We ran r2SCAN on the (100) surface of Ag8In (space group I4/mmm) (17.3 Å film) and found that its surface energy is 1.00 J/m².

When the (100) surface of CdSbP (space group C2) (8.8 Å film) is calculated with HSE06, the surface energy is 0.48 J/m².

When the (110) surface of TaPd (space group P4/mmm) (7.9 Å film) is calculated with HSE06 (remark: doubtful: it includes the strain energy of another functional's geometry), the surface energy is 2.54 J/m².

We ran r2SCAN on the (001) surface of Mg8PdAu2 (space group Immm) (6.2 Å film) and found that its surface energy is 0.95 J/m².

When CdSn4Se5(110) (space group I4/mmm) (11.8 Å film) is calculated with PBEsol, the surface energy is 0.20 J/m².

When Ti2Mo(001) (space group I4/mmm) (18.9 Å film) is calculated with TM (remark: doubtful: it includes the strain energy of another functional's geometry), the surface energy is 1.83 J/m².

When KScSe2(11-20) (space group R-3m) (9.9 Å film) is calculated with HISS (remark: doubtful: it includes the strain energy of another functional's geometry), the surface energy is 0.58 J/m².

We ran PBEsol on the (100) surface of U2Fe2Sn (space group P4/mbm) (3.6 Å film) (remark: doubtful) and found that its surface energy is 1.91 J/m².

We ran BEEF-vdW on Pt3Zn2(110) (space group P4/mmm) (6.0 Å film) (remark: doubtful: it includes the strain energy of another functional's geometry) and found that its surface energy is 1.53 J/m².

When the (11-20) surface of Hf3Co2NiSi3 (space group P3m1) (3.9 Å film) is calculated with BEEF-vdW (remark: doubtful: it includes the strain energy of another functional's geometry), the surface energy is 1.76 J/m².

We ran PBEsol+SOC on the (10-10) surface of GdNiAl (space group P-62m) (5.9 Å film) and found that its surface energy is 1.53 J/m².

When ZnP2(100) (space group Pna21) (9.2 Å film) is calculated with PBEsol, the surface energy is 0.62 J/m².

We ran HSE06 on the (100) surface of Pd13Sn2 (space group P-1) (9.0 Å film) (remark: doubtful: it includes the strain energy of another functional's geometry) and found that its surface energy is 1.45 J/m².

We ran PBEsol on Mo4Rh5Zn(110) (space group P4/mmm) (5.8 Å film) and found that its surface energy is 3.04 J/m².

We ran PET-OMAD-S (machine-learned potential) on Ir3Zn(100) (space group I4/mmm) (9.6 Å film) and found that its surface energy is 2.60 J/m².

We ran WC on Ba2Sr6Ca(110) (space group C2/m) (10.8 Å film) (remark: doubtful: it includes the strain energy of another functional's geometry) and found that its surface energy is 0.43 J/m².